Simulation summary

At the HSE06 + Boltzmann transport with a constant mean free path level, YNiGa4 (Cmcm, #63) (r2SCAN structure, axes a < c < b) (remark: the same calculation in r2SCAN missed its lab check) shows an ordinary low-field Hall coefficient R_H for B ∥ a at 295 K (negative for electrons) of 1.37 ×10⁻¹⁰ m³/C, an ordinary low-field Hall coefficient R_H for B ∥ b at 295 K (negative for electrons) of 2.82 ×10⁻¹⁰ m³/C, a R_H (ordinary, B → 0, B ∥ c, T = 295 K, negative if electron-like) of 3.46 ×10⁻¹⁰ m³/C and an ordinary Hall coefficient R_0 in the weak-field limit at 295 K, averaged over directions (negative for electron-like carriers) of 2.55 ×10⁻¹⁰ m³/C. At the transition-state theory on r2SCAN+rVV10 level, the reaction SiHCl3(g) → SiCl3* + H* (dissociative adsorption) at the two atoms of the upper terrace's last dimer (bare Si and bare Si) on H-covered Si(001)-(2×1) with rebonded SB step edges, apart from the reacting sites (4.73 nm² cell) (remark: this method missed its lab check on barriers) shows a base-10 logarithm of the per-site rate (s⁻¹, per free site) of barrier crossing from the gas at 1 Torr and 400 °C of 0.4, a base-10 logarithm of the per-site rate (s⁻¹, per free site) of barrier crossing from the gas at 1 Torr and 600 °C of 0.6, a base-10 logarithm of the per-site rate (s⁻¹, per free site) of barrier crossing from the gas at 1 Torr and 800 °C of 0.8, a base-10 logarithm of the per-site rate (s⁻¹, per free site) of barrier crossing from the gas at 1 Torr and 1000 °C of 1.0, a log10 of the rate constant in s⁻¹ from the adsorbed state at 400 °C of 9.0 and a log10 of the rate constant in s⁻¹ from the adsorbed state at 600 °C of 9.6. At the harmonic transition-state theory on rev-vdW-DF2 level, the reaction CH2CHCCH* → CHCHCCH* + H* on Cu(111) (remark: this method missed its lab check on barriers) shows a lg(k_fwd/s⁻¹) at 200 °C of 0.7, a lg(k_fwd/s⁻¹) at 300 °C of 2.8, a lg(k_fwd/s⁻¹) at 400 °C of 4.3, a base-10 logarithm of the per-site reverse rate constant in s⁻¹ at 300 °C and unit coverages of 7.4 and a reactive sticking coefficient at 300 °C (log10) of -2.7. At the HSE06 level, carbon at an interstitial site in indium(III) antimonide (remark: a lower state may be missing; a further charge may be stable; this method missed its lab check) shows a most positive thermodynamically stable charge state of 1 e and a q_min (lowest stable charge state) of 0.00 e. According to HSE06, an oxygen monovacancy in alpha-aluminium oxide (R-3c, #167) (charge -1, spin 1/2, about C1 symmetry, nucleus: Al with 5 O at 1.83 to 2.05 Å, 3.61 Å from the atom with the most spin) (remark: this charge is never the stable one; the isotropic part lacks core polarization) has a smallest-magnitude principal component of A(²⁷Al) of 507 MHz, an aluminum-27 A-tensor principal value ranked second by magnitude of 507 MHz and a ²⁷Al principal hyperfine constant A_ii (largest in magnitude) of 574 MHz. At the r2SCAN with HSE06 band edges level, interstitial Ni in C (Fd-3m) (remark: a lower state may be missing; less sure for a partly filled d or f shell; the host's gap may be too narrow) shows a charge-state transition level (+/0) referenced to the VBM of 0.76 eV and a charge-state transition level (+/0) under the CBM of 4.54 eV. At the r2SCAN+rVV10 level, a polar o-phase (Pca21) ZrO2 (011) film with 8 layers of metal ions and vacuum on both sides (polar axis c, with 3 NH3 taken up on each face per 38 Å² cell) (remark: not checked against measurements; it may have no barrier to the lower form; only metastable) shows an average Bader charge on the cations of cation plane 7, counting from the surface with positive polarization charge of 2.67 e and an average Bader charge on the cations of cation plane 8, counting from the surface with positive polarization charge of 2.65 e. According to rev-vdW-DF2, the elementary step W(CH3)Br4* + * → WBr4* + CH3* on W(110) (remark: the saddle has no imaginary mode on a rigid slab; a reactant or product has no intact minimum; further bonds break past the saddle) has a W–C distance in the transition state, breaking bond of 2.49 Å and a transition-state net Bader charge of the adsorbate of -1.47 e. According to rev-vdW-DF2 on r2SCAN+rVV10 geometries, the reaction Si-Si + HF → Si-F + H-Si of one molecule with one Si-Si bond in amorphous SiOₓ with x = 1.75 (modelled as Si40O70) (at one 2.32 Å bond picked as typical, with the attacked Si bonded to 3 O and 1 Si, and the leaving Si to 2 O and 2 Si at angles of 106°, 106° and 117° to the bond) (remark: the same calculation in r2SCAN+rVV10 missed its lab check on reaction energies; the glass is a bond-switching model) has a ΔE_rxn (vs. free molecule + empty glass, negative = favourable) of -0.49 eV. At the PBEsol level, a random distribution of P on the Ti sublattice of titanium (P63/mmc, #194) (6.2 per 100 lattice sites) (remark: many defects may have changed form on relaxing; a cell changed shape, which a film might not allow) shows a typical d_NN(P–P) of 3.93 Å, a typical distance d(P–Ti) to the closest Ti atom of 2.56 Å and a typical d_NN(Ti–Ti) of 2.71 Å. According to PBEsol, wz-ZnO with La and compensating vacancies on 8.33% and 4.17% of the cation lattice sites, respectively (stress-free, one quasi-random Zn42La4O48 cell) (remark: the same calculation in HSE06 missed its lab check) has a calculated energy gap (counting any defect levels) of 1.12 eV. According to optB88-vdW//rev-vdW-DF2, the reaction SiH2Br2* → SiH2Br* + Br* on Mo(110) (remark: not checked against measurements) has a reaction energy with each species adsorbed separately of -1.12 eV. According to RPBE on rescaled rev-vdW-DF2 geometries, substitutional N (Si site, 2.6 Å deep) in Si-terminated RhSi(011) (MnP prototype) (axes b < a < c, N relaxes off the site) (remark: the same calculation in rev-vdW-DF2 missed its lab check on pure metals; a whole plane shifted sideways, so it may depend on the slab's size) has a reaction energy of N-for-Si substitution by NH3 gas, with 3/2 H2(g) and solid Si as by-products of 4.93 eV and a solute segregation energy (zero at the corresponding site 4.2 Å deep, negative where this site is more stable) of 0.01 eV. According to RPBE ΔSCF on r2SCAN+rVV10 geometries, a surface Ru atom (bonded to 3 H and 9 Ru, and to I of the adsorbate; 0.1 Å above the adsorbate-free surface's top heavy atom; one of 3 alike) beside reacted SiI4 (split into I3Si (on Ru) and I (on Ru)) on Ru(0001) with one fcc-bound H atom per top-layer Ru atom (coverage 0.99 per nm²) (remark: its lab check passed, but had no case like this; other products may be lower) has a Ru 3d5/2 core-level binding energy (CLBE, Fermi-level reference, aligned to one measured peak) of 279.81 eV and a Ru 3d5/2 CLS relative to the substrate component of -0.19 eV. According to r2SCAN, an O atom (bonded to 1 In and 2 Ga; 3.25 Å from the defect) at an O vacancy (charge +2; the missing O was bonded to 2 In and 1 Ga; nearest metals Ga at 2.0 Å, Ga at 2.4 Å, In at 2.4 Å, In at 3.0 Å and Ga at 3.0 Å) in amorphous In-Ga-Zn-O (In:Ga:Zn = 1:3:2) (remark: not checked against measurements; a learned potential made the glass; includes a lasting rearrangement of the glass; without the cell's charged background, about 0.2 eV higher per unit of positive charge; with the core hole its sign may differ) has an O 1s binding energy shift without final-state effects, relative to the O average in the defect-free film of 0.35 eV and an initial-state contribution to the O 1s binding energy shift, referenced to the same atom with no defect present of -0.03 eV. At the r2SCAN level, Ir (Fm-3m) (under a constant hydrostatic pressure of 4 GPa, in tension along [111], other stresses relaxed, stress and strain counted from the hydrostatic state) (remark: not checked against measurements; in r2SCAN an instability sets in before the peak) shows an ideal tensile strength (first maximum of the true stress) of 53.6 GPa and an engineering tensile strain at peak stress of 17.5 %.